Calculated properties

Task: estimate the r2SCAN+rVV10 result for the reaction Mo(C6H6)2 → C12H11Mo* + H* (by C-H scission) at a full inhibitor layer of bis(dimethylamino)dimethylsilane (bound by SiMe2(NMe2)2 → SiC6H17N2* + ½ H2; 2.0 per nm²) on Mo(110) (clean surface) (1.54 nm² supercell) (remark: an unconfirmed saddle; the inhibitors move aside, over an unknown barrier).
Answer: Bader net atomic charge of the reacting Mo at the saddle point 0.25 e, Bader net atomic charge of the reacting C at the saddle point -0.29 e and Bader net atomic charge of the reacting H at the saddle point -0.14 e

Q: What does HSE06 on r2SCAN geometries give for an O atom (bonded to 1 In, 1 Ga and 2 Zn; 3.10 Å from the defect) at interstitial H (charge -1; as H on metal; nearest metals Zn at 1.6 Å, Zn at 1.9 Å, Zn at 2.1 Å, Zn at 2.3 Å and Zn at 3.0 Å) in amorphous 2:1:3 indium-gallium-zinc oxide (remark: such values missed their lab check; a learned potential made the glass; usually not the lowest form at this charge)?
A: The ¹⁷O quadrupolar coupling constant C_Q is -1.23 MHz.